Calculated properties

TiZn8In7P8S8 (space group No. 160)
functional: B3LYP
atomic volume: 24 A^3/atom

HoHCl2 (space group No. 194)
functional: r2SCAN+rVV10
ΔHf: -2.1 eV atom⁻¹

(10-12)-oriented CaCuSb surface (space group No. 194)
functional: r²SCAN
electron work function: 3.5 eV

PbHo5Te5 (space group No. 12)
functional: r2SCANh
atomic volume: 31 A^3/atom